{"formula": "Zr3Co2CuAl3", "sg": "P-62m", "xc": "r²SCAN", "shortest Cu–Al distance [angstrom]": 2.47, "shortest Co–Al distance [angstrom]": 2.66, "shortest Zr–Co distance [angstrom]": 2.72}
{"formula": "Rb7Au4Br", "sg": "Cm", "xc": "r²SCAN", "shortest Rb–Au distance [angstrom]": 3.35, "shortest Rb–Br distance [angstrom]": 3.43}
{"formula": "ScHfZr2", "sg": "R3m", "xc": "r²SCAN", "shortest Hf–Zr distance [angstrom]": 3.14, "minimum Sc–Sc interatomic distance [angstrom]": 3.22}
{"formula": "Y6Sc2Zn", "sg": "P42/mnm", "xc": "r²SCAN", "shortest Y–Zn distance [angstrom]": 3.12, "shortest Y–Sc distance [angstrom]": 3.25}
{"formula": "KBeVTe3", "sg": "P21/m", "xc": "r²SCAN+rVV10", "shortest Be–Te distance [angstrom]": 2.40, "shortest V–Te distance [angstrom]": 2.66, "shortest K–Te distance [angstrom]": 3.51}
{"formula": "Sr2ScNpO6", "sg": "P21/c", "xc": "r²SCAN", "shortest Sc–O distance [angstrom]": 2.12, "shortest Np–O distance [angstrom]": 2.14, "shortest Sr–O distance [angstrom]": 2.51}
{"formula": "C4H4ClCuN2S", "sg": "P-1", "xc": "r²SCAN+rVV10", "shortest N–H distance [angstrom]": 1.04, "shortest C–H distance [angstrom]": 1.08, "shortest C–N distance [angstrom]": 1.34, "shortest C–S distance [angstrom]": 1.70, "shortest Cu–N distance [angstrom]": 1.97, "shortest H–Cl distance [angstrom]": 2.05}
{"formula": "BaCu2GeS4", "sg": "I222", "xc": "r²SCAN", "shortest Cu–S distance [angstrom]": 2.18, "shortest Ge–S distance [angstrom]": 2.24, "shortest Ba–S distance [angstrom]": 3.28}
{"formula": "Ca4Zn3FeSi8O24", "sg": "P1", "xc": "r²SCAN+U", "shortest Si–O distance [angstrom]": 1.59, "shortest Fe–O distance [angstrom]": 2.06, "shortest Zn–O distance [angstrom]": 2.06, "shortest Ca–O distance [angstrom]": 2.32}
{"formula": "Mg2TaPd9", "sg": "P4/mmm", "xc": "r²SCAN", "minimum Pd–Pd interatomic distance [angstrom]": 2.73, "shortest Ta–Pd distance [angstrom]": 2.73, "shortest Mg–Pd distance [angstrom]": 2.76}
{"formula": "SnSiTe3", "sg": "P-31m", "xc": "r²SCAN+rVV10", "minimum Si–Si interatomic distance [angstrom]": 2.33, "shortest Si–Te distance [angstrom]": 2.51, "shortest Sn–Te distance [angstrom]": 3.08}
{"formula": "C18H24N2O10S2", "sg": "P-1", "xc": "r²SCAN+rVV10", "shortest H–O distance [angstrom]": 1.01, "shortest H–N distance [angstrom]": 1.03, "shortest C–H distance [angstrom]": 1.08, "shortest C–O distance [angstrom]": 1.23, "minimum C–C interatomic distance [angstrom]": 1.39, "shortest O–S distance [angstrom]": 1.46}